Calculated properties

Compound & Symmetry & Theory & Shear modulus [GPa] & Young's modulus [GPa] \\
\hline
pyrochlore O$_{7}$Pt$_{2}$Y$_{2}$ & - & r2SCAN+rVV10 & 103 & 267 \\
HfN$_{2}$Ta & No. 123 & r2SCAN+rVV10 & 155 & 402 \\
BaCdSe$_{2}$ & No. 62 & r2SCAN+rVV10 & 21 & 53 \\
Li12Cd6In & R-3 & DFT-r2SCAN & 16 & 40 \\
Mg16Hf7ZrO32 & C2/m & DFT-r2SCAN & 65 & 168 \\
AsGaPd$_{5}$ & No. 123 & DFT-r2SCAN & 65 & 173 \\
Li4Mn3Ti5O16 & Pm & r2SCAN+U & 60 & 154 \\
Mn$_{2}$Si$_{2}$Th & No. 139 & DFT-r2SCAN & 78 & 188 \\
Gd$_{2}$O$_{4}$Ra & No. 62 & DFT-r2SCAN & 56 & 145 \\
Hf$_{6}$NZr$_{3}$ & No. 36 & r2SCAN+rVV10 & 68 & 171 \\
Al$_{3}$RuZr$_{2}$ & No. 194 & DFT-r2SCAN & 93 & 230 \\
AsSTb & No. 62 & DFT-r2SCAN & 61 & 149 \\
Au$_{2}$Mg & No. 139 & DFT-r2SCAN & 22 & 62 \\
FeO$_{3}$Tm & No. 62 & r2SCAN+U & 94 & 243 \\
As$_{3}$Ca$_{2}$Pd$_{9}$ & No. 15 & DFT-r2SCAN & 22 & 62 \\
As$_{7}$Ge$_{4}$InRb$_{2}$ & No. 8 & r2SCAN+rVV10 & 18 & 42 \\